Calculated properties

With r2SCAN+rVV10, we obtain for perovskite SrTiO3 ((001) film at -1% biaxial strain, space group I4cm) (remark: not checked against measurements) a mean bond length of Sr of 2.724 Å, a shortest bond of Sr of 2.598 Å, an effective coordination number of Sr of 11.4, a largest displacement of Sr from its ideal site of 0.05 Å, a mean bond length of Ti of 1.943 Å and a shortest bond of Ti of 1.894 Å.

Calculations on the elementary step *SiF + *H → *HF + *Si on the Si-terminated (011) surface of IrSi (b < a < c setting) with r2SCAN+rVV10//rev-vdW-DF2 (remark: not checked against measurements) yield a reaction energy (each species adsorbed separately) of 1.74 eV.

With transition-state theory on ωB97M-V//r2SCAN+rVV10, we obtain for the ligand transfer F* + HCl → Cl* + HF, which hands Cl to a top Al atom (originally bonded to 5 F) on amorphous AlF3 model (cell area 1.39 nm²) (remark: r2SCAN+rVV10 missed its lab check on barriers; a higher saddle may lie on the way; one site of one small amorphous model; the barrier may be largely the molecule's release from another site; the products lie above the transition state) a log10 of the rate of crossing the barrier in s⁻¹ (from the gas at 1 Torr, per free site, 150 °C) of -0.7, a log10 of the rate of crossing the barrier in s⁻¹ (from the gas at 1 Torr, per free site, 250 °C) of -0.1, a log10 of the rate of crossing the barrier in s⁻¹ (from the gas at 1 Torr, per free site, 350 °C) of 0.3, a log10 of the rate constant of crossing the barrier in s⁻¹ (from the adsorbed state, 150 °C) of 1.2, a log10 of the rate constant of crossing the barrier in s⁻¹ (from the adsorbed state, 250 °C) of 3.5 and a log10 of the rate constant of crossing the barrier in s⁻¹ (from the adsorbed state, 350 °C) of 5.0.

With r2SCAN+rVV10, we obtain for the reaction Si-O + H2 → Si-H + H-O of one molecule with one Si-O bond in methylated silica glass (SiCOH) with three Si atoms for every two methyl groups (simulation cell Si27C18O45H54) (representative site, bond length 1.64 Å, first shell of attacked Si: 3 O + 1 C, first shell of leaving O: 2 Si at 138° to the bond, transition-state value) (remark: the glass is a bond-switching model) an imaginary wavenumber with the rest of the glass held still of 596 cm-1, a distance from the attacked Si to the leaving O of 1.90 Å, a distance from the attacked Si to the molecule's attacking H of 1.67 Å, a distance from the molecule's attacking H to the transferred H of 1.24 Å and a distance from the leaving O to the transferred H of 1.06 Å.

Calculations on a Ga atom (neighbours O at 1.77, 1.86, 1.86 and 1.88 Å; nearest metal Ga at 3.02 Å) in low-density amorphous structure of InGaZnO4 at 5.53 grams per cubic centimetre (melt-quench model no. 7, without defects) with r2SCAN ΔSCF (remark: not checked against measurements; a learned potential made the glass) yield a core-level Ga 2p binding-energy shift (relative to its element's mean in the defect-free film) of -0.18 eV.

Calculations on non-polar orthorhombic (Pbcn) Hf0.5Zr0.5O2 with Y on 12.5% of the cation sites and Ta on 12.5% of the cation sites (stress-free, one quasi-random Hf12Zr12Y4Ta4O64 cell) with HSE06 on r2SCAN+rVV10 geometries (remark: not checked against measurements) yield an energy relative to the polar Pca21 phase of -2.6 meV per formula unit.

With scalar-relativistic MP2, we obtain for an isolated pair of neutral Ni and Re atoms (lowest electronic state found, classical scattering by the repulsive part of the potential, by centre-of-mass energy) (remark: not checked against measurements; less sure, as one determinant describes the pair poorly; far from CCSD(T), as second order isn't enough) a momentum-transfer cross section (at 100 eV) of 4.04 Å².

Calculations on Pd5AgP (No. 123) (no grain boundaries, completely diffuse surface scattering, orientation average) with r2SCAN + spin-orbit coupling + a Boltzmann size-effect model (remark: not checked against measurements; its bulk resistivity comes from a calculation that missed its lab check) yield a square-wire resistivity at 295 K (5 nm wide) of 36.6 μΩ cm, a square-wire resistivity at 295 K (10 nm wide) of 23.2 μΩ cm, a square-wire resistivity at 295 K (20 nm wide) of 16.4 μΩ cm and a square-wire resistivity at 295 K (50 nm wide) of 12.4 μΩ cm.